Computed values

gaseous MnCp(CO)(NH3), name: ammine(carbonyl)(cyclopentadienyl)manganese by binary-encounter-Bethe (BEB) theory on Hartree-Fock orbitals with an ωB97M-V threshold (remark: not checked against measurements; a ground state's spin is unsure) -> total EI cross section (8 eV) 0.334 Å², total EI cross section (10 eV) 1.13 Å², total EI cross section (12 eV) 2.15 Å², total EI cross section (15 eV) 3.73 Å², total EI cross section (20 eV) 7.39 Å², total EI cross section (30 eV) 13.4 Å²
otherwise bare InN(112̄0), reaction H2(g) + C2H5* → H* + C2H6(g) (exchange with a surface group; the molecule's H atom bonds to the surface group's C atom, and the rest of the molecule stays on the surface) at a surface In atom, adjacent N-H group, surface supercell of 1.40 nm² by r²SCAN+rVV10 (remark: not checked against measurements) -> adsorption energy of the reactant before it reacts (negative values mean binding) -0.14 eV, E_rxn (separated products vs. separated reactants) -0.19 eV, reaction energy ΔE, separated reactants → adsorbed products (before desorption) -0.60 eV, desorption energy of the volatile product 0.41 eV
O vacancy with 2 added H atoms near the amorphous HfO₂/amorphous SiO₂ interface, 5.5 Å from interface 1 on the amorphous HfO₂ side by HISS (remark: one site in one model; a lower structure may be missing; not checked against measurements) -> total energy gain from adding 2 free H atoms, charge state +2 throughout 5.77 eV
cubic Ir (iridium) [Fm3̄m], vacancy-mediated cadmium diffusion, Ir-site substitutional–vacancy pair, vacancy also on the Ir site by r2SCAN meta-GGA -> Bader charge of Cd in the lowest-energy configuration 0.60 e, magnetic moment of Cd in the lowest-energy state 0 μB, ground-state relaxation volume -1.0 Å3, minimum Cd-Ir distance in the ground state 2.71 Å
(Lu, F) co-doped anatase TiO₂ (1 Lu_Ti + 1 F_O in 16 f.u.), lowest-energy configuration found, zero stress, space group Pm by r²SCAN+rVV10 (remark: not checked against measurements) -> min. lattice const. 3.783 Å, intermediate lattice parameter 3.797 Å, max(a, b, c) 9.693 Å, formula-unit volume 34.80 Å3, greatest distance of any atom from its ideal site 0.46 Å
otherwise bare AlAs(110), reaction AsH2C(CH3)3(g) + Cl* → AsHC(CH3)3* + HCl(g) (exchange with a surface group; the molecule's H atom bonds to the surface group's Cl atom, and the rest of the molecule stays on the surface) at a surface Al atom, adjacent As-H group, surface supercell of 1.36 nm² by rev-vdW-DF2//r²SCAN+rVV10 (remark: not checked against measurements; no saddle was found) -> energy barrier measured from the adsorbed state 2.24 eV
monoclinic zirconium oxide [P2₁/c], Mo_Zr center, charge -1, spin 3/2, about C1 symmetry, nucleus: O with 2 Zr at 2.00 to 2.13 Å and 1 Mo at 2.03 Å, 2.03 Å from the atom with the most spin by r²SCAN on HSE06 geometries -> ¹⁷O CQ -1.26 MHz, local spin population from Voronoi analysis 0.089 electrons
Br-covered Si(111) at 15.6 Br atoms/nm², starting from the clean (2×2) reconstruction with adatoms and rest atoms, 1.53 nm² surface cell by r²SCAN+rVV10 (remark: a rebuilt layer, which a real surface needn't reach; this method missed its lab check on level shifts) -> shift of the vacuum level from the unmodified surface, relative to the potential deep in the slab 0.94 eV
La_Si near the a-La₂O₃/a-SiO₂ interface, 6.1 Å into the amorphous SiO2 from interface 1, at a site bonded to 4 O, Fermi level at the VBM of amorphous La2O3, against double hcp La and Si by r2SCAN meta-GGA (remark: one site in one model; not checked against measurements) -> formation energy of the defect with charge q = -1 1.69 eV
β-Ga2O3 [C2/m], Na on Ga's site, on the Ga site with 6 O neighbours at a mean 2.00 Å, net spin 2 μB at charge +2 and 1 μB at charge +1 by HSE06 hybrid DFT (remark: such values missed their lab check) -> structural relaxation energy of the q = +2 state from the atomic positions of the q = +1 state 0.98 eV, Huang-Rhys parameter for charge state +2, from the relaxed geometry of charge state +1 24, effective phonon energy ħΩ in charge state +2, along the +2/+1 configuration coordinate 34 meV, structural relaxation energy of the q = +1 state from the atomic positions of the q = +2 state 1.18 eV, Huang-Rhys parameter for charge state +1, from the relaxed geometry of charge state +2 28, effective phonon energy ħΩ in charge state +1, along the +2/+1 configuration coordinate 37 meV
H-transfer step from adsorbed CH₃C(C)NH₂ to the Pt(111) surface, CH₃C(C)NH₂* → CH₃C(C)NH* + H* by harmonic transition-state theory on RPBE//rev-vdW-DF2 -> base-10 logarithm of the forward reaction rate constant in s⁻¹ at 200 °C 4.5, base-10 logarithm of the forward reaction rate constant in s⁻¹ at 300 °C 6.1, base-10 logarithm of the forward reaction rate constant in s⁻¹ at 400 °C 7.2, log10 of the reverse rate constant in s⁻¹ at 300 °C, per site at unit coverages 11.4
amorphous Si₃N₄ surface terminated with 4.3 NH₂ and 4.3 NH groups per nm², band of the Si-N stretch of NH2 bonded to Si (3 modes per cell) at the reacting site before the step N-H* + Hf(NMe2)4 → N-Hf(NMe2)3* + HNMe2, cell area 1.2 nm² by DFT (PBEsol) (remark: one small patch, and a learned potential made the glass) -> average bond length for the stretching mode 1.733 Å
tetragonal Ti₂CN [I4₁/amd], chlorine interstitial migration, in its stable configuration Cl displaces C and occupies its site, along [001], where diffusion is fastest, HCl and H₂ partial pressures of 1 bar each, dilute limit assumed, compound formation neglected by r²SCAN + harmonic transition-state theory (remark: not checked against measurements; the lowest interstitial has a host atom off its site, which may take a high barrier to reach; in the undisturbed crystal it would dissolve less, bind to vacancies much more strongly and perhaps move faster; the small cell strains the interstitial, raising its energy; the small cell strains the saddle, raising its energy; a lower path may have been missed; reaching this path from the most stable site may cost more) -> log₁₀[Φ/(atoms m⁻¹ s⁻¹)] at 100 °C -144.1, log₁₀[Φ/(atoms m⁻¹ s⁻¹)] at 400 °C -72.4, log₁₀[Φ/(atoms m⁻¹ s⁻¹)] at 800 °C -39.1
N₂H₄ adsorbate on a bare hexagonal La₂O₃(0001) slab, molecularly adsorbed at 0.83 per nm² by ωB97M-V//r²SCAN+rVV10 -> Ead (negative values indicate attraction to the surface) -0.86 eV
hexagonal Ru (elemental ruthenium) [P6₃/mmc], pair of substitutional Al and Ti atoms on the Ru sublattice, 3.77 Å pair in a 96-site cell, parent sites 3.79 Å apart, 4 host atoms common to both first shells by r2SCAN meta-GGA -> nearest Ti–Ru separation 2.66 Å, off-centre shift of titanium relative to its lattice site 0.00 Å
the reaction AlF2I* → AlFI* + F* on Al-terminated Ni2Al3(10-11) by rev-vdW-DF2 -> transition-state Al–F bond length for the bond being broken 3.41 Å, transition-state imaginary-mode wavenumber with immobile slab atoms, sign dropped 44 cm-1, net Bader charge of the adsorbate at the transition state -1.56 e, zero-point vibrational energy correction to the forward reaction barrier -0.02 eV
zincite (zinc monoxide), Ir_Zn center, charge +1, spin 1, about Cs symmetry, nucleus: O with 4 Zn at 1.96 to 1.97 Å, 5.11 Å from the atom with the most spin, mean of 2 alike by HSE06 hybrid DFT -> ¹⁷O HFC principal value Aii (lowest in magnitude) -2.13 MHz, principal component of A(¹⁷O) with the second-largest magnitude -2.17 MHz, oxygen-17 hyperfine interaction tensor eigenvalue farthest from zero -3.50 MHz, core-polarisation term of the isotropic ¹⁷O HFCC 0.27 MHz
amorphous indium-gallium oxide (2:1 In:Ga), In atom (bonded to 6 O at 2.11 to 2.39 Å), pristine, quenched model 5 by LAK on r²SCAN geometries (remark: such values missed their lab check, which had only other elements; a learned potential made the glass) -> indium-115 quadrupolar coupling C_Q -159 MHz
silicon-doped, cation-deficient AlN, hexagonal BN-like polymorph with planarity enforced, 6.25% dopant and 2.08% compensating vacancies on cation sites, in-plane cell vectors of the wurtzite phase's (0001) plane scaled by +2% biaxial strain, one special quasi-random Al₄₄Si₃N₄₈ cell by DFT-LDA (remark: not checked against measurements) -> lattice parameter a 3.142 Å, c-axis lattice constant 4.263 Å
Si₂N₂O (disilicon dinitride oxide), primary Si recoil, sinoite-type, c < b < a setting, N_3O_1 site, 200-atom supercell, 0 K, PKA direction ~3° from [100], 59° from a nearest-neighbour bond direction, impact parameter 1.5 Å to the N atom 0.9 Å ahead by r²SCAN molecular dynamics (remark: not checked against measurements; run without spin, though a magnetic state lies lower) -> stored defect energy after relaxation (51.4 eV PKA) 19.50 eV
zeta-niobia, Rh_Nb center by r²SCAN with HSE06 band edges (remark: a charge may not be stable; such peaks were too low in GaN) -> Eem (radiative e⁻ capture, initial charge 0) 1.37 eV
amorphous Ga-Zn oxide (Ga:Zn = 5:1), O atom (bonded to 4 Ga; 3.78 Å from the defect) at an O vacancy with one H 2.4 Å away (charge -1; as H on metal; the missing O was bonded to 3 Ga; the metals nearest to the vacant site are Ga at 1.5 Å, Ga at 1.7 Å, Ga at 2.1 Å, Ga at 3.1 Å and Zn at 3.4 Å) by r2SCAN meta-GGA (remark: not checked against measurements; a learned potential made the glass; metals trap two of the electrons; without the cell's charged background, about 0.2 eV higher per unit of positive charge; with the core hole its sign may differ) -> O 1s binding energy shift in the initial-state approximation, relative to the O mean in the pristine film 0.00 eV, initial-state O 1s core-level binding energy shift relative to the same atom in the defect-free structure -0.44 eV
a-InGaZnO₄ cooled at a rate of 270 × 10¹² K/s, O atom (bonded to 2 In and 2 Zn; to 2 In and 1 Zn without the defect; 2.73 Å from the defect) at an O vacancy with one H 3.0 Å away (charge -1; as H on metal; the missing O was bonded to 1 In, 1 Ga and 1 Zn; the metals nearest to the vacant site are Zn at 1.6 Å, In at 2.0 Å, Ga at 2.5 Å, Zn at 3.1 Å and Zn at 3.5 Å) by LAK on r²SCAN geometries (remark: such values missed their lab check; a learned potential made the glass; it may ionize in a larger cell; metals trap two of the electrons, and in HSE06 such forms are almost never as stable as charge +1; includes a lasting rearrangement of the glass) -> ¹⁷O quadrupole coupling constant (C_Q) 1.09 MHz
interstitial oxygen near the interface between Si₄O₅N₂ and Si(001), 1.4 Å into the Si from interface 1, bonded to 2 Si at charge 0 by HSE06 hybrid DFT (remark: one site in one model; the defect moves or rebonds away from this site) -> total spin moment in charge state 0 0.00 μB, distance from the O atom to its nearest bonded neighbor, Si, in the 0 charge state 1.631 Å, IAO partial charge on O (charge state 0) -0.89 e
zinc-blende gallium monophosphide [F4̄3m], Hf_Ga center, total magnetic moment 1 μB for q = 0 and 2 μB for q = -1 by HSE06 hybrid DFT (remark: such values missed their lab check) -> structural relaxation energy of the q = 0 state from the atomic positions of the q = -1 state 0.07 eV, Huang-Rhys parameter for charge state 0, from the relaxed geometry of charge state -1 2.8, effective phonon energy ħΩ in charge state 0, along the 0/-1 configuration coordinate 19 meV, structural relaxation energy of the q = -1 state from the atomic positions of the q = 0 state 0.07 eV, Huang-Rhys parameter for charge state -1, from the relaxed geometry of charge state 0 2.8, effective phonon energy ħΩ in charge state -1, along the 0/-1 configuration coordinate 19 meV
HfZrO₄ (hafnium zirconate) [Pc], W_Hf–Hᵢ complex, M_tot = 2 μ_B at q = +1, M_tot = 1 μ_B at q = 0, metastable state at q = +1 by HISS (remark: a lower electronic state was found; one vibration describes it poorly; the host also self-traps holes; such values missed their lab check) -> FWHM at 0 K of the luminescence from hole capture by a centre of charge 0 0.60 eV
amorphous indium gallium zinc oxide with an atomic ratio of In:Ga:Zn = 3:1:1, O atom (neighbours Zn at 1.84 Å (which has 4 O), Ga at 1.87 Å (4 O), In at 2.16 Å (6 O); 2.16 Å from the defect) at an O vacancy (charge +2; the missing O was bonded to 1 In, 1 Ga and 1 Zn; nearest metals In at 2.1 Å, Ga at 2.1 Å, Zn at 2.4 Å, In at 3.2 Å and Ga at 3.3 Å) by r2SCAN meta-GGA (remark: such values missed their lab check; a learned potential made the glass) -> ¹⁷O quadrupole coupling constant (C_Q) 3.98 MHz, asymmetry parameter of the nuclear quadrupole interaction 0.70
monoclinic (P21/c) HfO2 with Mg on 3.12% of the cation sites and W on 3.12% of the cation sites, stress-free, one quasi-random Hf30MgWO64 cell by HSE06 hybrid DFT (remark: not checked against measurements) -> theoretical band-gap energy (counting any defect levels) 3.8 eV
WC [P-6m2], dissolved Y, rich limits set by the pure elements or spontaneous vacancies, ignoring other compounds by r2SCAN meta-GGA (remark: this method missed its lab check; may not be converged with the cell's size; this route is in doubt) -> W-rich equilibrium activation enthalpy of diffusion via V_W, with its most stable site as the zero of energy 9.30 eV, equilibrium Ea for W-vacancy-assisted diffusion from the ground-state site, C-rich 8.83 eV
aqueous oxidation of the Si-H bond of SiH2(CH3)-H (a cluster model of hydrogen-rich SiC or SiCO) by peracetic acid, reactants plus 3 explicit H2O, etchant conc. 1 M, multistep oxidative route by LC-ωPBE-D3(BJ)/SMD//B3LYP-D4 (remark: this method missed its lab check) -> Δ‡G at 25 °C (greatest increase from the reactants or any preceding local minimum) 157.3 kJ mol⁻¹, log10 of the Eyring rate constant per bond (s⁻¹) at 25 °C and 1 M etchant -14.8
amorphous indium-gallium oxide (3:1 In:Ga), In atom (bonded to 5 O; 3.11 Å from the defect) at interstitial H (charge +1; as a hydroxyl; nearest metals In at 2.6 Å, Ga at 2.6 Å, Ga at 2.7 Å, In at 2.9 Å and In at 2.9 Å) by r2SCAN meta-GGA (remark: not checked against measurements; a learned potential made the glass; without the cell's charged background, about 0.2 eV higher per unit of positive charge; with the core hole its sign may differ) -> In 1s binding energy shift in the initial-state approximation, relative to the In mean in the pristine film 0.34 eV, initial-state In 1s core-level binding energy shift relative to the same atom in the defect-free structure 0.17 eV
gas-phase ligand exchange InCl3 + Si(CH3)3(N(CH3)2) → In(N(CH3)2)Cl2 + SiCl(CH3)3 by transition-state theory with Eckart tunneling on PW6B95-D3(BJ)//ωB97X-D3(BJ) (remark: not checked against measurements; the pair may be trapped as a complex) -> base-10 logarithm of the limiting high-pressure rate constant k∞ in cm³ molecule⁻¹ s⁻¹ at 100 °C -20.8, base-10 logarithm of the limiting high-pressure rate constant k∞ in cm³ molecule⁻¹ s⁻¹ at 200 °C -19.9, base-10 logarithm of the limiting high-pressure rate constant k∞ in cm³ molecule⁻¹ s⁻¹ at 300 °C -19.3, base-10 logarithm of the limiting high-pressure rate constant k∞ in cm³ molecule⁻¹ s⁻¹ at 400 °C -18.8